With r2SCAN, we obtain for Cu incorporated on the Zn sublattice paired with Al incorporated on the Zn sublattice in wurtzite ZnO (P6$_{3}$mc) (charge +1, Cs symmetry, local vibrational mode: the 5th highest of 7, in a phonon gap) a squared amplitude of the normalised mass-weighted eigenvector on one O atom at a distance of 1.77 Å from the defect Al of 0.33, a squared amplitude of the normalised mass-weighted eigenvector on one O atom at a distance of 1.80 Å from the defect Al of 0.20, a fraction of the mode's kinetic energy localized on the defect's Al atom of 0.10, a fraction of the mode's kinetic energy on an O atom 1.79 Å from the defect's Al (larger fraction of 2 such atoms) of 0.08, a fraction of the mode's kinetic energy on an O atom 1.79 Å from the defect's Al (smaller fraction of 2 such atoms) of 0.07 and a squared amplitude of the normalized mass-weighted eigenvector on a Zn atom close to the defect of 0.03.
Calculations on NH$_{2}$ on EtCp-precovered Rh(211) (1.7 EtCp/nm²) (cell cross-section 1.78 nm^2) with RPBE//rev-vdW-DF2 (remark: the same calculation in rev-vdW-DF2 missed its lab check on clean surfaces) yield a formation energy relative to NH$_{3}$(g) and H$_{2}$(g) of -0.42 eV.